DFT results

| crystal | space group | method | result |
|---|---|---|---|
| trigonal W$_2$Nb$_2$Se$_7$Te | P3m1, trigonal | PBE+D3(BJ) | formation energy from the elements -0.63 eV atom⁻¹ |
| cubic cadmium stannate | Fd$\bar{3}$m, cubic | DFT (PBE) | Hill shear modulus 35.60 GPa; E$_{Hill}$ 97.51 GPa; second-order elastic constant C$_{11}$ 160.6 GPa; second-order elastic constant C$_{12}$ 106.6 GPa; second-order elastic constant C$_{44}$ 42.87 GPa; ν$_H$ 0.370 |